KCu5S3 (Cmcm, no. 63) was studied in r2SCAN, where its heat of formation equals -0.44 eV/atom. the YAgCdF6 (11-20) surface (P-6, no. 174) was studied in r2SCAN, where its surface energy γ equals 0.62 J/m^2. Within HSE06, Be31InPTe31 (P1) is found to have a calculated band gap E_g of 2.62 eV. SnSi9 (P21, no. 4) was studied in HSE06, where its calculated smallest valence-to-conduction band separation at the same k-point equals 1.50 eV and its calculated E_gap with SO coupling equals 0.94 eV. Experiment gives BiTeI (P-3m1) a band gap of 0.38 eV. Within HSE06, BiTeI (bismuth telluride iodide) (P3m1, no. 156) is found to have a calculated smallest valence-to-conduction band separation at the same k-point of 1.76 eV. the LaOs4B4 (130) surface (P42/n, no. 86) was studied in r2SCAN, where its surface energy γ equals 2.30 J/m^2. the MgTa2O4 (010) surface (Pnnm, no. 58) was studied in r2SCAN (remark: may be polar), where its surface energy γ equals 1.86 J/m^2. RuTaO5 (P2/m, no. 10) was studied in r2SCAN, where its heat of formation equals -2.00 eV/atom. Within r2SCAN, Ti9MoN10 (P4/m, no. 83) is found to have a magnetic moment of 0.00 μB/atom. Within r2SCAN, Ti2Fe3Si (P63/mmc, no. 194) is found to have a maximum magnetic moment on an individual atom of 2.14 μB, a spontaneous magnetization of 0.61 T and a magnitude of the spin polarization at the Fermi level of 34 %. A neutral O vacancy in NiRh3O8 (Pmmm) was studied in r2SCAN, where its change in total supercell magnetisation on introducing a vacancy equals 2.21 μB. ReAl2Si (P42/mnm, no. 136) was studied in r²SCAN+rVV10, where its bulk elastic modulus equals 142 GPa. Within r2SCAN, Li5Ta6Se12 (Pnnm, no. 58) is found to have a magnetic moment of 0.00 μB/atom. (CH4)(S8)2 (P-4, no. 81) was studied in r²SCAN+rVV10, where its magnetic moment equals 0.00 μB/atom. Within the study of doping limits (r²SCAN+rVV10, against HSE06's band edges), Ge4Se3S (Pm, no. 6) is found to have an n-type doping limit (E_CBM − E_F) of 0.58 eV. Within HSE06+D3, HfSn3S8 (P63mc, no. 186) is found to have a magnetic moment of 0.00 μB/atom. La6Ge2RuS14 (P3, no. 143) was studied in r²SCANh, where its heat of formation equals -1.90 eV/atom. Within r2SCAN, Li2SnO3 (P3112) is found to have a magnetic moment of 0.00 μB/atom. Within r²SCANh, Cu8Cd15BeIn8S32 (P-4, no. 81) is found to have a calculated band gap E_g of 1.40 eV. SrV4O10 (P-1, no. 2) was studied in r²SCAN+U, where its heat of formation equals -2.61 eV/atom. Al2HfO5 (Cmcm, no. 63) was studied in r2SCAN, where its mass density equals 5.87 g/cm3, its decomposition energy (negative if stable) equals 96 meV atom⁻¹ and its cohesion energy equals 6.87 eV/atom. WO3 (tungsten(VI) oxide) (P21/c, no. 14) was studied in r²SCAN+U, where its decomposition energy (negative if stable) equals 44 meV atom⁻¹. the Li7NiSn3 (11-20) surface (R3m, no. 160) was studied in RPBE, where its adsorption energy of atomic hydrogen at the GGA-RPBE level equals -0.42 eV. Within r²SCAN+rVV10, CsTcO4 (cesium pertechnetate) (Pbcn, no. 60) is found to have a mean atomic volume of 20.4 Å3/atom.